Crystal	Space group	Method	Result
ZnPdZr$_2$	P4/mmm	DFT-PBEsol	elastic tensor component C$_{13}$ 119.0 GPa; elastic tensor component C$_{33}$ 164.7 GPa; elastic tensor component C$_{44}$ 48.34 GPa; intraband plasma frequency ω$_p$ (isotropic average) 4.419 eV; c-axis Drude plasma frequency 4.708 eV; orientation-averaged ρλ product 10.88 10⁻¹⁶ Ω m²
NaAg2Cl3	I4/mmm	DFT-PBEsol	elastic tensor component C$_{13}$ 33.88 GPa; elastic tensor component C$_{33}$ 72.15 GPa; elastic tensor component C$_{44}$ 8.65 GPa; Hill-averaged Poisson ratio 0.383; speed of sound (longitudinal, polycrystalline) 3.602 km s⁻¹; transverse sound velocity v$_t$ of the polycrystalline aggregate 1.568 km s⁻¹
Mn$_2$V	I4/mmm	DFT-HSE06	elastic tensor component C$_{13}$ 138.7 GPa; elastic tensor component C$_{33}$ 544.9 GPa; elastic tensor component C$_{44}$ 135.1 GPa; Hill-averaged Poisson ratio 0.252; speed of sound (longitudinal, polycrystalline) 7.701 km s⁻¹; transverse sound velocity v$_t$ of the polycrystalline aggregate 4.436 km s⁻¹
SnSi9	I-4	GFN1-xTB (tight binding)	elastic tensor component C$_{13}$ 65.09 GPa; elastic tensor component C$_{33}$ 128.8 GPa; elastic tensor component C$_{44}$ 53.99 GPa; Hill-averaged Poisson ratio 0.284; empirically predicted hardness H$_V$ 6.560 GPa; speed of sound (longitudinal, polycrystalline) 7.275 km s⁻¹
Al$_2$GaLuSe$_6$	R3m	DFT-PBEsol	elastic tensor component C$_{13}$ 10.51 GPa; elastic tensor component C$_{33}$ 33.38 GPa; elastic tensor component C$_{44}$ 8.01 GPa; Hill-averaged Poisson ratio 0.266; speed of sound (longitudinal, polycrystalline) 3.199 km s⁻¹; transverse sound velocity v$_t$ of the polycrystalline aggregate 1.807 km s⁻¹
Zr$_2$HfGeC$_4$	P3m1	DFT-PBEsol	elastic tensor component C$_{13}$ 110.0 GPa; elastic tensor component C$_{33}$ 261.4 GPa; elastic tensor component C$_{44}$ 32.64 GPa; Hill-averaged Poisson ratio 0.356; speed of sound (longitudinal, polycrystalline) 5.700 km s⁻¹; transverse sound velocity v$_t$ of the polycrystalline aggregate 2.696 km s⁻¹
Zn$_7$S$_2$Se$_2$Te$_3$	R3m	DFT-PBEsol	elastic tensor component C$_{13}$ 35.51 GPa; elastic tensor component C$_{33}$ 112.3 GPa; elastic tensor component C$_{44}$ 23.42 GPa; Hill-averaged Poisson ratio 0.302; speed of sound (longitudinal, polycrystalline) 4.247 km s⁻¹; transverse sound velocity v$_t$ of the polycrystalline aggregate 2.263 km s⁻¹
Ti$_3$Ge	I4/mmm	DFT-PBEsol	elastic tensor component C$_{13}$ 87.10 GPa; elastic tensor component C$_{33}$ 224.5 GPa; elastic tensor component C$_{44}$ 88.58 GPa; intraband plasma frequency ω$_p$ (isotropic average) 3.674 eV; ħω_p,ab 3.933 eV; c-axis Drude plasma frequency 3.089 eV
ordered In$_{0.2}$Al$_{0.8}$P	I$\bar{4}$	DFT-PBEsol	elastic tensor component C$_{13}$ 63.62 GPa; elastic tensor component C$_{33}$ 121.3 GPa; elastic tensor component C$_{44}$ 55.86 GPa; Hill-averaged Poisson ratio 0.280; empirically predicted hardness H$_V$ 6.455 GPa; speed of sound (longitudinal, polycrystalline) 6.892 km s⁻¹
Ti$_2$N$_2$S	I4/mmm	DFT-HSE06	elastic tensor component C$_{13}$ 110.1 GPa; elastic tensor component C$_{33}$ 245.1 GPa; elastic tensor component C$_{44}$ 19.29 GPa; Hill-averaged Poisson ratio 0.372; speed of sound (longitudinal, polycrystalline) 8.184 km s⁻¹; transverse sound velocity v$_t$ of the polycrystalline aggregate 3.692 km s⁻¹
Ba2SH2	P-3m1	DFT-PBEsol	elastic tensor component C$_{13}$ 25.53 GPa; elastic tensor component C$_{33}$ 62.34 GPa; elastic tensor component C$_{44}$ 21.85 GPa; Hill-averaged Poisson ratio 0.269; speed of sound (longitudinal, polycrystalline) 3.942 km s⁻¹; transverse sound velocity v$_t$ of the polycrystalline aggregate 2.215 km s⁻¹
TlCaSeBr	R3m	DFT (LDA)	elastic tensor component C$_{13}$ 19.74 GPa; elastic tensor component C$_{33}$ 40.25 GPa; elastic tensor component C$_{44}$ 13.14 GPa; Hill-averaged Poisson ratio 0.298
GaPdSc	P$\bar{6}$m2	DFT-PBEsol	elastic tensor component C$_{13}$ 68.08 GPa; elastic tensor component C$_{33}$ 122.7 GPa; elastic tensor component C$_{44}$ 38.13 GPa; intraband plasma frequency ω$_p$ (isotropic average) 4.466 eV; ħω_p,ab 3.929 eV; c-axis Drude plasma frequency 5.383 eV
Sc2SbS	R-3m	DFT-PBEsol	elastic tensor component C$_{13}$ 68.88 GPa; elastic tensor component C$_{33}$ 143.2 GPa; elastic tensor component C$_{44}$ 72.78 GPa; intraband plasma frequency ω$_p$ (isotropic average) 3.867 eV; ħω_p,ab 4.351 eV; c-axis Drude plasma frequency 2.645 eV
IrHfGe	P$\bar{6}$m2	DFT-HSE06	elastic tensor component C$_{13}$ 106.7 GPa; elastic tensor component C$_{33}$ 289.2 GPa; elastic tensor component C$_{44}$ 87.64 GPa; Hill-averaged Poisson ratio 0.297; speed of sound (longitudinal, polycrystalline) 4.724 km s⁻¹; transverse sound velocity v$_t$ of the polycrystalline aggregate 2.537 km s⁻¹
GaIrSc	P$\bar{6}$m2	DFT-PBEsol	elastic tensor component C$_{13}$ 72.21 GPa; elastic tensor component C$_{33}$ 209.9 GPa; elastic tensor component C$_{44}$ 30.26 GPa; intraband plasma frequency ω$_p$ (isotropic average) 4.932 eV; ħω_p,ab 5.662 eV; c-axis Drude plasma frequency 2.979 eV